First-principles data

[r²SCAN] Au6ScY in No. 25: bulk elastic modulus = 122 GPa
[r²SCAN] Cu2MgY2 in No. 65: bulk elastic modulus = 59 GPa
[r²SCAN] AlAgCa in No. 62: bulk elastic modulus = 58 GPa
[r2SCAN+U] AgCoRhF6 in P312: bulk elastic modulus = 57 GPa
[r²SCAN] GaMnCu2Se4 in No. 121: bulk elastic modulus = 65 GPa
[r²SCAN] AlPt5Pd2 in No. 139: bulk elastic modulus = 234 GPa
[r²SCAN] Ga3Co2Sc2 in No. 12: bulk elastic modulus = 112 GPa
[r²SCAN] Y2BC2 in No. 139: bulk elastic modulus = 122 GPa
[r²SCAN] CoFe2 in No. 65: bulk elastic modulus = 197 GPa
[r²SCAN] SnCo2La2C in No. 71: bulk elastic modulus = 88 GPa
[r2SCAN+rVV10] AgAlTe2 in Pmn21: bulk elastic modulus = 45 GPa
[r²SCAN] Zn3Pt4ScLa2 in No. 115: bulk elastic modulus = 113 GPa
[r²SCAN] MnFeRuGa in Cm: bulk elastic modulus = 163 GPa
[r²SCAN] HoBi2O4I in P4/mmm: bulk elastic modulus = 74 GPa
[r2SCAN+U] BiFeSe3O9 in No. 19: bulk elastic modulus = 45 GPa
[r²SCAN] LiSb3O4Br2 in No. 38: bulk elastic modulus = 53 GPa